Computed values

DFT (r2SCAN) run on hexagonal ruthenium metal (P6_3/mmc), complex of two manganese atoms replacing two ruthenium atoms, 96-site supercell, pair separation 4.69 Å, ideal site separation 4.69 Å, 2 common host neighbors, antiparallel spins (remark: not checked against measurements; the functionals find different magnetic states; this functional magnetizes the host in some of these cells, perhaps spuriously) finished: energy of another magnetic state above this one (with parallel moments) = 0.052 eV